Simulation summary

crystal; symmetry; method; energy of mixing ΔE_mix (reference states: CsRbLi2Te2 and KRbLi2Te2, both in space group P4mm) [meV per atom]
ordered Cs0.25K0.25Rb0.5LiTe; I4mm; rev-vdW-DF2; 1.959